crystal & symmetry & case & method & volume [Å^3/atom] \\
\hline
rhombohedral Ag$_{5}$Sn & R32, No. 155 & (10$\bar{1}$0) plane strained biaxially by +1.2% & r2SCAN+D3(BJ)-ATM & 18.2 \\